Simulation summary

Q: What does r2SCAN+rVV10 give for Bi6Zn2Te4Se2S5 (P-3m1)?
A: The ρ_calc is 6.84 g/cm3, the energy relative to the most stable decomposition products is 60 meV/atom and the energy of cohesion is 3.05 eV/atom.

Task: estimate the r2SCAN+U result for Ni6WO9 (R-3).
Answer: ρ_calc 7.01 g/cm3 and energy relative to the most stable decomposition products 101 meV/atom